Computed values

HSE06 hybrid DFT run on Ni2ScGe2 (I4/mmm, no. 139) (remark: without LO-TO splitting) finished: highest-frequency Γ mode without LO–TO splitting = 279 cm-1